DFT results

crystal; space group; theory; remark; highest optical phonon frequency at Γ [cm-1]
Pb4CdS3Se2; I4mm; PET-MAD-S 1.6 (machine-learned potential); without LO-TO splitting; 223
Sc₅PdGa₄; P4/mmm; PET-OMAD-S (machine-learned potential); without LO-TO splitting; 249